First-principles data

r²SCAN predicts that Sc at the Σ13 (510)[001] STGB in bcc Mo (Mo substitutional site, 3.5 Å off the boundary plane, 1 solute/0.76 nm²) (remark: this method missed its lab check) has a solute binding energy relative to a substitutional site in bulk Mo, negative if bound of -0.04 eV. optB86b-vdW on r2SCAN geometries predicts that vacancy-mediated Fe diffusion in orthorhombic Ni2 Si1 in Pnma, orthorhombic (at a Ni lattice site with a paired Ni vacancy, cell axes ordered b < a < c) (remark: not checked against measurements) has a solute–vacancy binding energy (positive = attractive) of 0.00 eV. DLPNO-CCSD(T)/CBS//B3LYP-D4 plus ωB97M-V/SMD solvation gives the conversion of HF and Ge(OH)(GeH3)2(OGeH3) to GeH3(OH) and GeF(OH)(GeH3)2 in an aqueous medium (undissociated species, c = 1 mol/L, pure H2O as implicit solvent only) (remark: checked against only a few measurements; the continuum hydrates HF too weakly) a ΔG_rxn at 25 °C of -31.4 kJ/mol. DD-PBE0 on HSE06 geometries gives C on O's site next to interstitial Na in α-quartz SiO2 in P3221 (charge 0, spin 1/2, about C1 symmetry, nucleus: Na with 4 O at 2.07 to 2.34 Å, part of the defect, 4.84 Å from the atom with the most spin) a ²³Na quadrupolar coupling constant CQ of -7.17 MHz and a net spin within the atom's Voronoi cell of 0.000 electrons. DD-PBE0 on r2SCAN geometries predicts that an extra Pt atom in fluorosilicate glass (SiOF) with 7% F (charge -1, Fermi level at mid-gap, mean over cells' lowest sites) (remark: not checked against measurements; the glass is a bond-switching model) has a solution energy relative to a free Pt atom of 1.62 eV. HSE06 gives a Fe_Si center in zinc-blende Si0.5Ge0.5 in F-43m, cubic (an ordered alloy, charge -1, spin 5/2, about Td symmetry, nucleus: Ge with 3 Si at 2.39 Å and 1 Fe at 2.43 Å, 2.43 Å from the atom with the most spin, mean of 4 alike) (remark: the ground state is unsure; the isotropic part lacks core polarization) a ⁷³Ge A-tensor principal component with the smallest absolute value of -5.17 MHz, a ⁷³Ge principal hyperfine coupling constant of intermediate magnitude of -5.17 MHz and a ⁷³Ge principal hyperfine coupling constant (largest in magnitude) of -7.78 MHz. r²SCAN predicts that (111) cleavage of cubic Be1 Se1 in F-43m, cubic (complementary Be- and Se-terminated surfaces, initial interplanar distance 2.24 Å at the cleavage plane) (remark: on a k-mesh that may miss the band edges) has a theoretical Eg (rigid opening δ = 1.05 Å) of 1.37 eV, a theoretical Eg (rigid opening δ = 1.4 Å) of 0.69 eV, a theoretical Eg (rigid opening δ = 1.9 Å) of 0.00 eV, a theoretical Eg (rigid opening δ = 2.6 Å) of 0.00 eV and a theoretical Eg (rigid opening δ = 3.6 Å) of 0.00 eV. HSE06 ΔSCF on r2SCAN+rVV10 geometries gives a C atom (bonded to 3 H and C; 2.7 Å above the adsorbate-free surface's top heavy atom) of intact adsorbed GaEt3 on β-Si3N4(0001) with 6.0 OH and 6.0 NH per nm² (coverage 0.67 per nm²) (remark: not checked against measurements; the surface is metastable, as it has a lower form) a C 1s CLS (zero at C attached to 3 H and C in gas-phase Et3Ga) of -1.04 eV. LAK on r2SCAN geometries gives α-Ga2O3 (R-3c) doped with Hf on 1.56% of the Ga sites (6.5×10²⁰ cm⁻³) (periodically doped with neutral impurities, r2SCAN cell parameters from before doping, excluding SOC) (remark: the same calculation in HSE06 missed its lab check) a Drude effective mass of the dopant-free host with as many conduction electrons, modelled with rigid bands of 0.377 m_e and a bare plasma frequency ωp of the pristine host under rigid-band n-type doping to the same carrier density of 1.54 eV. LAK on r2SCAN geometries gives a Zn atom (with a share of the trapped electrons; neighbours O at 1.96 and 2.00 Å; H at 2.09 Å; nearest metal Zn at 2.46 Å; 1.55 Å from the defect) at an O vacancy holding one H (charge -1; as H on metal; the missing O was bonded to 4 Zn; nearest metals Zn at 1.6 Å, Zn at 1.8 Å, Zn at 2.1 Å, Zn at 2.3 Å and Zn at 3.1 Å) in gallium zinc oxide (amorphous, 1 Ga per 5 Zn) (remark: such values missed their lab check; a learned potential made the glass; it may ionize in a larger cell; metals trap two of the electrons, and in HSE06 such forms are almost never as stable as charge +1) an electric quadrupole interaction constant C_Q(⁶⁷Zn) of 27.8 MHz and an EFG tensor asymmetry of 0.51. r²SCAN predicts that an O atom (bonded to 4 In; 3.28 Å from the defect) at an O vacancy (charge +2; the missing O was bonded to 1 In and 2 Zn; nearest metals In at 2.2 Å, Zn at 2.3 Å, Zn at 2.5 Å, In at 3.2 Å and In at 3.7 Å) in indium zinc oxide (amorphous, 5 In per 1 Zn) (remark: such values missed their lab check; a learned potential made the glass) has a ¹⁷O quadrupolar coupling constant C_Q of 3.14 MHz and an EFG tensor asymmetry of 0.76. HSE06 on r2SCAN geometries predicts that an In atom (bonded to 6 O; 3.79 Å from the defect) at interstitial H (charge -1; as a hydroxyl; nearest metals In at 2.5 Å, Ga at 2.7 Å, In at 2.8 Å, In at 2.8 Å and Ga at 2.9 Å) in indium gallium oxide (amorphous, 2 In per 1 Ga) (remark: such values missed their lab check, which had only other elements; a learned potential made the glass; it may ionize in a larger cell; metals trap two of the electrons, and in HSE06 such forms are almost never as stable as charge +1; includes a lasting rearrangement of the glass) has a ¹¹⁵In C_Q of 178 MHz.